Simulation summary

K5AuSb2 in R-3m by r²SCAN+rVV10 → distance to the next valence band 0.00 eV
Tb2Te3 in Fddd by r²SCAN+rVV10 → distance to the next valence band 0.00 eV
CuAuNb2S4 in P-3m1 by DFT (r2SCAN) → distance to the next valence band 0.00 eV
Li6HgI8 in Fm-3m by r²SCAN+rVV10 → distance to the next valence band 0.00 eV
CsHgNbCl6 in P312 by r²SCAN+rVV10 → distance to the next valence band 1.55 eV
Tm2SiO5 in P21/c by DFT (r2SCAN) → distance to the next valence band 0.00 eV
alpha-boron oxide in P3121 by DFT (r2SCAN) → distance to the next valence band 0.00 eV
AcGaZrO5 in C2/c by DFT (r2SCAN) → distance to the next valence band 0.00 eV
Nd3Si2S8Br in C2/c by DFT (r2SCAN) → distance to the next valence band 0.00 eV
ammonium tetrafluoroaluminate (NH4AlF4) in P42/mbc by r²SCAN+rVV10 → distance to the next valence band 0.00 eV
Na6CdO4 in P42/nmc by DFT (r2SCAN) → distance to the next valence band 0.00 eV
barium platinate (BaPtO3) in C2/m by DFT (r2SCAN) → distance to the next valence band 0.04 eV